C9H11NO3S [P-1]
functional: r²SCAN+rVV10
m_h* (12° from a): 4.4 m0
hole band mass in a direction inclined at 4° to [001]: 12 m0

Ag3 F7 Mg2 [I4/mmm, #139]
functional: r²SCAN
mean Bader effective charge Q_B of Ag: 0.79 e
mean Bader effective charge Q_B of Mg: 1.79 e
mean Bader effective charge Q_B of F: -0.85 e

B1 Co1 La1 [P4/nmm, #129]
functional: r²SCAN+rVV10
La 5d PDOS at E_F (states/eV/La atom): 0.84
La 4f PDOS at E_F (states/eV/La atom): 0.077
Co 3d PDOS at E_F (states/eV/Co atom): 0.34
B 2p PDOS at E_F (states/eV/B atom): 0.14

Cl2 Er2 Ge1 [P-3m1, #164]
functional: r²SCAN+rVV10
remark: 4f levels left out
formation energy relative to the convex hull: 0.0 meV/atom
theoretical density: 6.27 g/cm³

Ta3WB4 [Amm2]
functional: r²SCAN
closest B–B contact distance: 1.87 Å
nearest-neighbour W–B distance: 2.36 Å
nearest-neighbour Ta–B distance: 2.37 Å

Ga1 Ni5 Pt2 Si2 [P4/mbm, #127]
functional: r²SCAN
per-atom electron population of the occupied Ga(4p) states: 2.4
barycentre of the filled part of the Ga 4p band referenced to the Fermi energy: -4.39 eV
per-atom electron population of the occupied Si(3p) states: 2.9
barycentre of the filled part of the Si 3p band referenced to the Fermi energy: -5.57 eV

Au1 Ni4 Tb1 [F-43m, #216]
functional: r²SCAN
Curie temperature (Tc) without the contribution of 4f moments: 139 K
mean-field ordering temperature excluding 4f moments: 229 K
Curie–Weiss temperature excluding 4f moments: 229 K
magnon band width: 528 meV

Ba2 Ga1 Ge1 [Amm2, #38]
functional: r²SCAN
saturation magnetization: 0.053 T
electron spin polarisation at ε_F: -20 %

Mg6 Pd5 Sb1 [Immm, #71]
functional: r²SCAN
interband contribution to ε_2 at 3 eV: 7.5
interband contribution to ε_2 at 5 eV: 4.4

Hf1 Rh5 [Cmmm, #65]
functional: r²SCAN
shear modulus G: 125 GPa
E-modulus: 321 GPa
negative ratio of transverse to axial strain: 0.28
theoretical density: 13.1 g/cm³
bulk modulus B: 249 GPa
A_U: 0.39

CaAg4As2 [R-3m]
functional: r²SCAN
V_zz(Ca): -0.03 ×10²¹ V/m²
V_zz(As): 3.42 ×10²¹ V/m²
As quadrupolar asymmetry parameter η_Q: 0.00
As NQCC (absolute value): 25.7 MHz
maximum arsenic nuclear quadrupole resonance (NQR) frequency: 12.8 MHz

Br12 Ge1 Pu7 [R-3, #148]
functional: r²SCAN+U
V_zz(Ge): 0.76 ×10²¹ V/m²
Ge quadrupolar asymmetry parameter η_Q: 0.00
Ge NQCC (absolute value): 3.61 MHz
maximum germanium nuclear quadrupole resonance (NQR) frequency: 0.602 MHz

Sc4Co3Ni [P4/mmm]
functional: r²SCAN
logarithmic volume derivative of the magnetic moment: 1.92
bulk modulus B: 102 GPa

CsTl3Se2 [C2/m]
functional: r²SCAN+rVV10 shifted to the HSE06 gap
index of refraction for 589 nm light polarized perpendicular to the bc-plane: 3.40
real part of the refractive index for E ∥ b at 589 nm: 3.73
real part of the refractive index for E ∥ c at 589 nm: 3.88

iron platinum [Cm, #8]
functional: r²SCAN
magnitude of the spin contribution to the iron magnetic moment in the presence of SOC: 3.25 μB
magnitude of the spin contribution to the platinum magnetic moment in the presence of SOC: 0.40 μB
total spin mag. moment incl. SO coupling: 3.52 μB per formula unit

La1 Mn4 O12 Sr3 [Pmm2, #25]
functional: r²SCAN+U
volume per atom: 11.3 Å³ per atom

Mg1 O8 Ti4 [P1, #1]
functional: r²SCAN+U
per-atom electron population of the occupied Ti(3d) states: 2.0
occupied Ti 3d band center relative to the valence band maximum: -4.81 eV
per-atom electron population of the occupied O(2p) states: 5.0
occupied O 2p band center relative to the valence band maximum: -5.14 eV

La1 Pd6 Ti1 [P4/mmm, #123]
functional: r²SCAN
DOS at the Fermi level: 0.25 per eV per atom

zinc monoselenide [P63mc, #186]
functional: r²SCAN
E_form: -0.85 eV/atom
experiment: ZnSe (F-43m): formation enthalpy = -163.18 kJ/mol

Mg5 Pb1 Pd1 [P4/mmm, #123]
functional: r²SCAN
R at λ = 450 nm: 73 %
R at λ = 550 nm: 71 %
R at λ = 633 nm: 70 %
R at λ = 650 nm: 69 %

B3 Ba3 F5 O9 Sr4 [P63mc, #186]
functional: r²SCAN
theoretical minimum direct band gap: 5.06 eV

W6AlSi [Pm-3]
functional: r²SCAN
remark: metallic, and in good metals electrons carry most of the heat
electronic thermal conductivity LσT at 300 K (Wiedemann–Franz): 37 W/(m K)
ratio of bulk to shear moduli (K/G): 1.79
longitudinal sound velocity v_L: 5.57 km/s
speed of sound (transverse waves): 3.15 km/s
average sound velocity: 3.50 km/s
Debye temperature (Θ_D): 422 K
κ_ph,min: 1.1 W/(m K)

Cu3SbSe4 [Pmn21]
functional: HSE
bandgap calculated with spin–orbit coupling (SOC): 0.00 eV
experiment: Cu3SbSe4 (I-42m): band gap = 0.31 eV (298 K)

Ag1 Cl6 Li1 Pd1 [P42nm, #102]
functional: r²SCAN shifted to the HSE06 gap
static index of refraction (electronic only): 3.03
ion-clamped dielectric constant: 9.17
real part of the complex refractive index at 589 nm: 2.30
optical birefringence (λ → ∞): 0.561
birefringence at 589 nm: 0.530
direct optical absorption onset E_onset at 1 μm⁻¹: 1.14 eV

ordered Ba0.5Sr0.5As3 [Cm, #8]
functional: r²SCAN+rVV10
elastic tensor component C11: 81.1 GPa
elastic tensor component C12: 27.7 GPa
elastic tensor component C13: 31.2 GPa
elastic tensor component C22: 88.2 GPa
elastic tensor component C23: 17.9 GPa
elastic tensor component C33: 71.1 GPa

Cu1 H1 O6 P2 [C2/c, #15]
functional: r²SCAN+rVV10
mean Bader atomic volume of copper: 15.9 Å^3
mean Bader atomic volume of hydrogen: 1.0 Å^3
mean Bader atomic volume of phosphorus: 2.8 Å^3
mean Bader atomic volume of oxygen: 15.2 Å^3

Au1 Cd1 Cs1 Se2 [Cmme, #67]
functional: HSE
theoretical minimum direct band gap: 3.08 eV
bandgap calculated with spin–orbit coupling (SOC): 2.69 eV
theoretical SOC-corrected minimum direct gap: 2.94 eV

As1 Ca1 I1 Sr1 [R3m, #160]
functional: r²SCAN+rVV10
mean Bader effective charge Q_B of Sr: 1.44 e
mean Bader effective charge Q_B of Ca: 1.45 e
mean Bader effective charge Q_B of As: -2.03 e
mean Bader effective charge Q_B of I: -0.86 e

Rb3Sr2PuO6 [C2/m]
functional: r²SCAN+U
formation energy relative to the convex hull: 0.0 meV/atom
theoretical density: 5.74 g/cm³

Ir3 Mn1 Rh1 [Cm, #8]
functional: r²SCAN
E_form: -0.19 eV/atom

Ni1 Si1 Zr4 [I422, #97]
functional: r²SCAN
interband contribution to ε_2 at 0.5 eV: 100
interband contribution to ε_2 at 0.75 eV: 62
interband contribution to ε_2 at 1 eV: 45
interband contribution to ε_2 at 1.25 eV: 41
interband contribution to ε_2 at 1.5 eV: 35
interband contribution to ε_2 at 2 eV: 14

NaInGe2O6 [C2/c]
functional: r²SCAN
elastic tensor component C46: 6.2 GPa